Simulation summary

[r2SCAN+rVV10] TiO2:Hf (rutile, 1 Hf_Ti in 16 f.u.), stress-free, space group Fmmm (remark: not checked against measurements): proportion of the valence band edge derived from oxygen states = 0.97, normalized projection of the CBM onto Ti atoms = 0.96
[r2SCAN+rVV10] MgO in the rock-salt structure, (111) film at +2% biaxial strain, space group R-3m (remark: not checked against measurements): proportion of the valence band edge derived from oxygen states = 0.98, normalized projection of the CBM onto O atoms = 0.51, normalized projection of the CBM onto Mg atoms = 0.49
[r2SCAN+rVV10] rutile TiO2 with 1 Ge for Ti in 8 formula units, (110) film clamped to the lattice of MoO2, space group Cm (remark: not checked against measurements; for one orientation of the dopants): proportion of the valence band edge derived from oxygen states = 0.95, proportion of the valence band edge derived from titanium states = 0.05, normalized projection of the CBM onto Ti atoms = 0.89, normalized projection of the CBM onto O atoms = 0.07
[r2SCAN+rVV10] superlattice of alternating (001) layers of anatase TiO2 and SiO2, 3 and 1 cation planes in turn, stress-free, space group C2 (remark: not checked against measurements): proportion of the valence band edge derived from oxygen states = 0.90, proportion of the valence band edge derived from titanium states = 0.10, normalized projection of the CBM onto Ti atoms = 0.98
[r2SCAN+rVV10] (In, Ta) co-doped SrTiO3 perovskite (1 In and 1 Ta on Ti sites per 8 f.u.), lowest arrangement found, stress-free, space group P1 (remark: not checked against measurements; functionals give different space groups): proportion of the valence band edge derived from oxygen states = 0.97, normalized projection of the CBM onto Ti atoms = 0.82, normalized projection of the CBM onto Ta atoms = 0.13
[r2SCAN+rVV10] perovskite (SrTiO3)_4 containing 1 Sr-site La and 1 Ti-site Al, lowest arrangement found, (001) film clamped to the lattice of SrMoO3, space group P1 (remark: not checked against measurements; for one orientation of the dopants): proportion of the valence band edge derived from oxygen states = 0.97, normalized projection of the CBM onto Ti atoms = 0.90, normalized projection of the CBM onto O atoms = 0.07
[r2SCAN+rVV10] superlattice of alternating (001) layers of anatase TiO2 and HfO2, 2 and 2 cation planes in turn, stress-free, space group P21/m (remark: not checked against measurements): proportion of the valence band edge derived from oxygen states = 0.96, normalized projection of the CBM onto Ti atoms = 0.92, normalized projection of the CBM onto O atoms = 0.08
[r2SCAN+rVV10] anatase polymorph of TiO2 with 2 Sc and 1 Mo incorporated substitutionally at Ti sites for every 16 formula units, lowest arrangement found, stress-free, space group P-4m2 (remark: not checked against measurements): proportion of the valence band edge derived from oxygen states = 0.97, normalized projection of the CBM onto Ti atoms = 0.84, normalized projection of the CBM onto Mo atoms = 0.09, normalized projection of the CBM onto O atoms = 0.05
[r2SCAN+rVV10] rutile TiO2 supercell (8 formula units) containing 1 oxygen vacancy and 2 Al substituting for Ti, lowest arrangement found, (101) film strained 50% of the way to the lattice of SnO2, space group P1 (remark: not checked against measurements): proportion of the valence band edge derived from oxygen states = 0.97, normalized projection of the CBM onto Ti atoms = 0.89, normalized projection of the CBM onto O atoms = 0.09
[r2SCAN+rVV10] (Ba, H) co-doped anatase TiO2 (1 Ba_Ti + 2 H_i in 16 f.u.), lowest arrangement found, stress-free, space group C2 (remark: not checked against measurements): proportion of the valence band edge derived from oxygen states = 0.97, normalized projection of the CBM onto Ti atoms = 0.96
[r2SCAN+rVV10] perovskite (SrTiO3)_8 containing 1 Sr-site La and 1 Ti-site Al, one quasi-random cell, stress-free, space group P1 (remark: not checked against measurements): proportion of the valence band edge derived from oxygen states = 0.97, normalized projection of the CBM onto Ti atoms = 0.94
[r2SCAN+rVV10] rock-salt MgO with 2 Be for Mg in 16 formula units, one quasi-random cell, (111) film clamped to the lattice of NbN, space group P1 (remark: not checked against measurements): proportion of the valence band edge derived from oxygen states = 0.98, normalized projection of the CBM onto O atoms = 0.50, normalized projection of the CBM onto Mg atoms = 0.43, normalized projection of the CBM onto Be atoms = 0.07